Computed values

We ran PBEsol+D3 on a 2D form of BiSb3SeTe5 (remark: doubtful) and found that its electron affinity is 4.43 eV.